Simulation summary

Compound & Space group & System & Functional & Computed band gap [eV] \\
\hline
Ni$_4$Cu$_5$Ru$_3$ & No. 156 & - & HSE03 & 0.00 \\
C14H4S12 & P21 & -0.8% uniaxial strain along [100] & GW (G0W0@r²SCAN) & 2.98 \\